{"formula": "a rearranged form of bare monoclinic HfO2(001), after adsorbing 2.8 HBr per nm²", "case": "1.05 nm² cell", "xc": "r2SCAN+rVV10", "mean Bader charge before the modification (surface O bonded to 1 H of the added atoms) [e]": -1.28, "mean Bader charge after the modification (surface O bonded to 1 H of the added atoms) [e]": -1.32, "mean length of the intact back bonds to Hf before the modification (surface O bonded to 1 H of the added atoms) [Å]": 1.975, "mean length of the intact back bonds to Hf after the modification (surface O bonded to 1 H of the added atoms) [Å]": 2.126}
{"formula": "N adsorbed on clean Cu(111), coverage 1.5 nm⁻²", "case": "0.66 nm² supercell", "xc": "r2SCAN+rVV10", "mean Bader charge before the modification (surface Cu bonded to 1 N of the added atoms) [e]": -0.03, "mean Bader charge after the modification (surface Cu bonded to 1 N of the added atoms) [e]": 0.24, "mean length of the intact back bonds to Cu before the modification (surface Cu bonded to 1 N of the added atoms) [Å]": 2.513, "mean length of the intact back bonds to Cu after the modification (surface Cu bonded to 1 N of the added atoms) [Å]": 2.559}